| Formula | Case | Functional | Calculated direct band gap [eV] | measured |
|---|---|---|---|---|
| t-hafnium(IV) oxide | biaxially strained by -3.6% in the (001) plane, cell otherwise fixed | hybrid DFT (HSE06) | 6.467 | unstrained HfO2 (phase not stated): smallest direct gap 5.9 eV |